DFT results

| Compound | System | Functional | Remark | Energy as two hydroxyls less that as the whole molecule [eV] |
|---|---|---|---|---|
| interstitial water molecule (undissociated or as an OH pair) in a-Ga₂O₃ | mean over sites next to voids | r2SCAN | a learned potential made the glass; not checked against measurements, and a related check on crystals missed | -0.42 |
| one added water molecule (whole or as two hydroxyls) in amorphous Ga-Zn oxide (Ga:Zn = 1:1) | mean over sites beside voids | r2SCAN | a learned potential made the glass; not checked against measurements, and a related check on crystals missed | -0.34 |